Calculations on La6CoRh2Au [#146] with DFT-r2SCAN yield a DOS at E_F with SOC of 0.86 per eV per atom.
With DFT-r2SCAN, we obtain for ThPtAs [P3m1] a DOS at E_F with SOC of 0.58 per eV per atom.
Calculations on La2RhBi4 [#115] with r²SCAN+rVV10 yield a DOS at E_F with SOC of 0.76 per eV per atom.
Calculations on Cu5Au2Al2 [C2/m] with DFT-r2SCAN yield a DOS at E_F with SOC of 0.29 per eV per atom.
Calculations on Ti2CrIr [#225] with DFT-r2SCAN yield a DOS at E_F with SOC of 0.66 per eV per atom and a cohesive energy with SOC of 5.37 eV atom⁻¹.
With DFT-r2SCAN, we obtain for SrPt4Au8 [I4/mmm] a DOS at E_F with SOC of 0.49 per eV per atom.
With DFT-r2SCAN, we obtain for Ti6InSb [#200] a DOS at E_F with SOC of 0.67 per eV per atom.
With r²SCAN+rVV10, we obtain for Sr6As2PTe [#14] a DOS at E_F with SOC of 0.15 per eV per atom.
With DFT-r2SCAN, we obtain for Ca2Ni3RhSn4 [#115] a DOS at E_F with SOC of 0.49 per eV per atom.
With DFT-r2SCAN, we obtain for MoCrCoIr [Pmmm] a DOS at E_F with SOC of 0.81 per eV per atom.
With r²SCAN+rVV10, we obtain for Sb [#141] a DOS at E_F with SOC of 0.49 per eV per atom.
Calculations on Sr2Pt3CuZn4 [#115] with DFT-r2SCAN yield a DOS at E_F with SOC of 0.34 per eV per atom.
Calculations on Rh5Pt4Zn [#47] with DFT-r2SCAN yield a DOS at E_F with SOC of 1.39 per eV per atom and a cohesive energy with SOC of 4.92 eV atom⁻¹.
With r²SCAN+rVV10, we obtain for Au3ZrTe4 [#215] a DOS at E_F with SOC of 0.48 per eV per atom.
Calculations on RhPt5Zn6 [#10] with DFT-r2SCAN yield a DOS at E_F with SOC of 0.25 per eV per atom and a cohesive energy with SOC of 3.89 eV atom⁻¹.
Calculations on Au12Zn3In [P4/mmm] with DFT-r2SCAN yield a DOS at E_F with SOC of 0.30 per eV per atom.